Simulation summary

Ir2 Sc1 Zn1 (P4/mmm, #123); DFT-r2SCAN; plasma frequency: 6.13 eV; rms Fermi velocity: 8.51 ×10⁵ m/s; resistivity times mean free path: 11.3 ×10⁻¹⁶ Ω m²; lowest plasma frequency: 5.89 eV; highest plasma frequency: 6.60 eV; resistivity times mean free path along best axis: 9.50 ×10⁻¹⁶ Ω m²
Ba1 Mg3 (Cmcm, #63); DFT-r2SCAN; colour CIELAB (L*): 88; colour CIELAB (a*): -1; colour CIELAB (b*): -2; colour CIELAB (C*): 2
C5H5ClCuN3O2 (P21/c); r2SCAN+rVV10; mean Bader charge (Cu): 0.64 e; mean Bader charge (C): 0.40 e; mean Bader charge (O): -0.52 e; mean Bader charge (N): -0.77 e; mean Bader charge (H): 0.27 e; mean Bader charge (Cl): -0.66 e
Ag3 Sb1 Sn1 (P2_1/m, #11), 119Sn Mössbauer spectrum; DFT-r2SCAN; isomer shift against CaSnO3 or SnO2 (Sn): 2.43 mm/s; quadrupole splitting (Sn): -0.55 mm/s; field gradient Vzz (Sn): 6.38 ×10²¹ V/m²; field gradient's asymmetry (Sn): 0.55
Fe1 Li6 O24 P6 V3 (P1, #1); r2SCAN+U; energy of formation: -2.54 eV/atom
C15H14FeO4 (Cc, #9), 57Fe Mössbauer spectrum; r2SCAN+rVV10; isomer shift against α-iron (Fe): 0.41 mm/s; quadrupole splitting (Fe): 1.84 mm/s; field gradient Vzz (Fe): 10.9 ×10²¹ V/m²; field gradient's asymmetry (Fe): 0.27
CsCl-type cerium monophosphide; DFT-r2SCAN; electrons per atom (filled shells, Ce 5d): 2.0; electrons per atom (filled shells, Ce 4f): 1.1; band centre from the Fermi level (filled shells, Ce 4f): -0.45 eV; electrons per atom (filled shells, P 3p): 3.7; band centre from the Fermi level (filled shells, P 3p): -2.27 eV
As1 Br6 Cd1 Cs1 (P312, #149); r2SCAN + spin-orbit coupling; valence spin splitting: 61 meV; conduction spin splitting: 130 meV
Cr1 Fe1 Ga1 Mn1 (I-4m2, #119); DFT-r2SCAN; resistivity times mean free path along worst axis: 17.6 ×10⁻¹⁶ Ω m²; spin polarisation of current: -35 %
Ce2 Eu1 O6 Ra1 (Pmc2_1, #26); DFT-r2SCAN; electrons per atom (filled shells, Eu 4f): 6.7; band centre from the Fermi level (filled shells, Eu 4f): -0.32 eV; electrons per atom (filled shells, O 2p): 4.8; band centre from the Fermi level (filled shells, O 2p): -3.83 eV
BaGd2PdO5 (P4/mbm); DFT-r2SCAN; field gradient Vzz (Ba): -7.37 ×10²¹ V/m²; field gradient's asymmetry (Ba): 0.00; quadrupole coupling size (Ba): 42.0 MHz; highest NQR line (Ba): 21.0 MHz; field gradient Vzz (Gd): 10.2 ×10²¹ V/m²; field gradient's asymmetry (Gd): 0.12
Au8 Fe1 (I4/mmm, #139); DFT-r2SCAN; states at the Fermi level per eV per atom of its element (Fe 3d): 1.16; states at the Fermi level per eV per atom of its element (Au 5d): 0.10
ditellurium bromide (Pnma, #62); r2SCAN+rVV10; elastic constant (C11): 25.1 GPa; elastic constant (C12): 9.7 GPa; elastic constant (C13): 12.8 GPa; elastic constant (C22): 70.0 GPa; elastic constant (C23): 22.8 GPa; elastic constant (C33): 33.4 GPa
I1 La2 Si2 (Imma, #74); r2SCAN+rVV10; wavelength (dip in reflectance): 410 nm; reflectance (dip in reflectance): 30 %
Ag4 La1 Sn1 (F-43m, #216); DFT-r2SCAN; interband ε2 (3 eV): 10; interband ε2 (5 eV): 4.3
C3 Na1 O3 (Fddd, #70); DFT-r2SCAN; shear modulus: 10.4 GPa; Young's modulus: 28.0 GPa; Poisson ratio: 0.34; density: 2.23 g/cm³; hydrostatic bulk modulus: 27.7 GPa; universal anisotropy index: 8.1
Fe4 Ti3 Zn1 (P4/mmm, #123); DFT-r2SCAN; energy of formation: -0.12 eV/atom
FeCo6Zn (P-6m2); DFT-r2SCAN; nearest neighbours (Co–Co): 2.47 Å; nearest neighbours (Co–Zn): 2.50 Å; nearest neighbours (Fe–Co): 2.50 Å
Ag2 As3 La2 (C2/m, #12); DFT-r2SCAN; electron density of states mass: 0.42 m_e; effective density of conduction states at 300 K: 6.9e+18 per cm³; distance to the next conduction band: 0.22 eV; hole mass: 0.34 m_e; hole density of states mass: 0.71 m_e; effective density of valence states at 300 K: 1.5e+19 per cm³
Cu1 Fe3 Pt12 (P4/mmm, #123); DFT-r2SCAN; resistivity times mean free path along worst axis: 12.5 ×10⁻¹⁶ Ω m²; spin polarisation of current: 39 %
C6H11N3O3 (P2_1, #4); r2SCAN + spin-orbit coupling; valence spin splitting: 0.00 meV; conduction spin splitting: 0.00 meV
B2 Ge1 O6 Pb1 (R-3, #148); r2SCAN shifted to the HSE06 gap + spin-orbit coupling; onset of direct absorption at 1 per μm: 5.47 eV; theoretical onset above band gap: 0.22 eV; onset of direct absorption at 10 per μm: 5.47 eV; direct absorption at 589 nm: 0.00 per μm; efficiency of an ideal solar cell 0.5 μm thick by direct absorption: 0.0 %
C28H24N2O4S2 (P-1, #2); r2SCAN+rVV10; hole mass (along b): 1.1 m_e
SrCa2Pt7B2 (R-3m); DFT-r2SCAN; permittivity at 633 nm (ε1): -8.4; permittivity at 633 nm (ε2): 18
Cs2 O4 Pb1 Zr1 (Pmmn, #59); DFT-r2SCAN; energy of formation: -2.23 eV/atom
In1 Ir5 Nb4 (P4/mmm, #123); DFT-r2SCAN; colour CIELAB (L*): 81; colour CIELAB (a*): -4; colour CIELAB (b*): -2; colour CIELAB (C*): 4
Cs2 Ge1 Se3 (C2/m, #12); DFT-HSE06; theoretical band gap: 2.67 eV
Ca1 N2 Sn1 (Pna2_1, #33); DFT-r2SCAN; energy of formation: -0.58 eV/atom
monoclinic Cu2SiS3 (Cc); DFT-r2SCAN; gap slope with pressure: 17.8 meV/GPa; theoretical gap slope with log volume: -1.55 eV; theoretical least direct gap slope with log volume: -3.82 eV; hydrostatic bulk modulus: 86.9 GPa
Ca1 Sc2 Se4 (Cmcm, #63); DFT-r2SCAN; electron mass (along a): 0.33 m_e; electron mass (along b): 0.99 m_e; electron mass (along c): 1.6 m_e
Co5 Fe1 Pt6 (Immm, #71); DFT-r2SCAN; mean Bader charge (Fe): 0.87 e; mean Bader charge (Co): 0.56 e; mean Bader charge (Pt): -0.61 e
C12H12Cl2CoN2 (P-1, #2); r2SCAN+rVV10; energy above hull: 182 meV/atom; cohesive energy: 4.90 eV/atom; density: 1.68 g/cm³